First-principles data

[HSE06] wurtzite AlN [P6_3mc], substitutional Cl on the N site (Cl_N), charge +1, spin 1/2, about Cs symmetry, nucleus: Cl with 4 Al at 2.28 to 2.46 Å, part of the defect, 2.46 Å from the atom with the most spin (remark: the isotropic part lacks core polarization; in a test radical the isotropic part was over 25% off the all-electron value): smallest-magnitude principal component of A(³⁵Cl) = -0.13 MHz, intermediate-magnitude principal value of the ³⁵Cl hyperfine tensor = -0.60 MHz, ³⁵Cl A-tensor eigenvalue with the largest absolute value = -0.62 MHz